Computed values

With optB88-vdW//rev-vdW-DF2, we obtain for an adlayer of CH3O on Ir(211) (1.09 nm² cell) (remark: the surface itself rearranges; a forced packing, past saturation) an average formation energy ΔE_form per adsorbed species at 13.7 adsorbates/nm², with gaseous CH4, H2O and H2 as references of 1.81 eV.
Calculations on surface-bound CH3O on the Al-terminated (001) plane of theta-phase CuAl2 (1.46 nm² cell) with RPBE//rev-vdW-DF2 (remark: not checked against measurements) yield an average formation energy ΔE_form per adsorbed species at 0.7 adsorbates/nm², with gaseous CH4, H2O and H2 as references of 0.22 eV and an average formation energy ΔE_form per adsorbed species at 2.7 adsorbates/nm², with gaseous CH4, H2O and H2 as references of 0.33 eV.
Calculations on an adlayer of CHC on Ru/Si-terminated CsCl-type RuSi(110) (0.97 nm² cell) with rev-vdW-DF2 (remark: not checked against measurements; the surface itself rearranges; at best metastable in rev-vdW-DF2) yield an average formation energy per adsorbate at a coverage of 9.3 nm⁻², relative to gas-phase CH4 and H2 of 3.90 eV.
Calculations on an adlayer of Cp on Si-terminated ZrSi2(021) (axes c < a < b) (0.92 nm² cell) with RPBE//rev-vdW-DF2 (remark: not checked against measurements) yield an average formation energy per adsorbate at a coverage of 1.1 nm⁻², relative to gas-phase CH4 and H2 of 6.56 eV, an average formation energy per adsorbate at a coverage of 2.2 nm⁻², relative to gas-phase CH4 and H2 of 6.76 eV, an average formation energy per adsorbate at a coverage of 3.3 nm⁻², relative to gas-phase CH4 and H2 of 6.99 eV and an average formation energy per adsorbate at a coverage of 4.4 nm⁻², relative to gas-phase CH4 and H2 of 7.30 eV.
With rev-vdW-DF2, we obtain for an adlayer of NH2 on silicon-terminated RhSi (011) of MnP prototype (lattice constants b < a < c) (1.58 nm² cell) (remark: not checked against measurements) an average formation energy per adsorbate at a coverage of 0.6 nm⁻², relative to gas-phase NH3 and H2 of -0.89 eV, an average formation energy per adsorbate at a coverage of 2.5 nm⁻², relative to gas-phase NH3 and H2 of -0.83 eV and an average formation energy per adsorbate at a coverage of 5.1 nm⁻², relative to gas-phase NH3 and H2 of -0.80 eV.
With RPBE//rev-vdW-DF2, we obtain for an adlayer of atomic Rh on Al/Rh-terminated RhAl(110) (1.01 nm² cell) (remark: not checked against measurements) a ΔEf per adsorbate at 1.0 nm^-2 vs. Rh(s), mean of 0.76 eV and a ΔEf per adsorbate at 15.8 nm^-2 vs. Rh(s), mean of 0.16 eV.
Calculations on O adatoms on the Al-terminated (110) surface of γ-TiAl (1.37 nm² cell) with r2SCAN+rVV10//rev-vdW-DF2 (remark: not checked against measurements; lies above a mixture of thinner and denser layers in rev-vdW-DF2; the slab's lower magnetic state isn't used) yield an E_form per adsorbate (mean, 2.2 nm⁻², O2(g) reference) of -4.65 eV and an E_form per adsorbate (mean, 4.4 nm⁻², O2(g) reference) of -4.61 eV.
Calculations on NH2/Ru(0001) (1.02 nm² cell) with optB88-vdW//rev-vdW-DF2 (remark: the surface itself rearranges; at best metastable in rev-vdW-DF2; lies above a mixture of thinner and denser layers in rev-vdW-DF2) yield an average formation energy per adsorbate at a coverage of 14.7 nm⁻², relative to gas-phase NH3 and H2 of 0.19 eV.
Calculations on SiCl(ads) on δ-Ni2Si(100), Ni termination, axes chosen so that b < a < c (1.05 nm² cell) with optB88-vdW//rev-vdW-DF2 (remark: not checked against measurements; at best metastable in rev-vdW-DF2) yield an average formation energy ΔE_form per adsorbed species at 11.5 adsorbates/nm², with gaseous SiH4, HCl and H2 as references of -1.19 eV.
Calculations on H-covered RuAl(100) surface with Al termination (atomic H adlayer) (1.07 nm² cell) with r2SCAN+rVV10//rev-vdW-DF2 (remark: not checked against measurements) yield an E_form per adsorbate (mean, 0.9 nm⁻², H2(g) reference) of -0.10 eV, an E_form per adsorbate (mean, 13.0 nm⁻², H2(g) reference) of -0.27 eV, an E_form per adsorbate (mean, 16.7 nm⁻², H2(g) reference) of -0.27 eV, an E_form per adsorbate (mean, 20.5 nm⁻², H2(g) reference) of -0.28 eV, an E_form per adsorbate (mean, 22.3 nm⁻², H2(g) reference) of -0.25 eV and an E_form per adsorbate (mean, 23.3 nm⁻², H2(g) reference) of -0.23 eV.
Calculations on surface-bound CHC on the mixed N/Ti-terminated (100) plane of TiN (1.07 nm² cell) with RPBE//rev-vdW-DF2 (remark: not checked against measurements; at best metastable in rev-vdW-DF2) yield an average formation energy per adsorbate at a coverage of 10.2 nm⁻², relative to gas-phase CH4 and H2 of 5.27 eV.
With rev-vdW-DF2, we obtain for an adlayer of NiCp on Ni/Si-terminated NiSi(111) (1.16 nm² cell) (remark: not checked against measurements) an E_f per adsorbate at 0.9 nm⁻² (average, referenced to Ni(s), CH4(g) and H2(g)) of 4.06 eV, an E_f per adsorbate at 1.7 nm⁻² (average, referenced to Ni(s), CH4(g) and H2(g)) of 4.10 eV, an E_f per adsorbate at 2.6 nm⁻² (average, referenced to Ni(s), CH4(g) and H2(g)) of 4.12 eV, an E_f per adsorbate at 3.5 nm⁻² (average, referenced to Ni(s), CH4(g) and H2(g)) of 4.56 eV and an E_f per adsorbate at 4.3 nm⁻² (average, referenced to Ni(s), CH4(g) and H2(g)) of 4.97 eV.